When undoped NiPS3 (monoclinic, C2/m) is measured, the band gap is 1.6 eV (approximate). r2SCAN+rVV10 gives a neutral Ni vacancy in monoclinic nickel phosphorus trisulfide (#12) (supercell of 30 atoms) a theoretical largest spacing between adjacent energy levels near the Fermi level of 0.653 eV and a theoretical occupied-unoccupied gap of 0.000 eV.

PBE0 gives TaNbO5 (P1) a theoretical largest spacing between adjacent energy levels near the Fermi level of 4.878 eV and a theoretical occupied-unoccupied gap of 4.878 eV.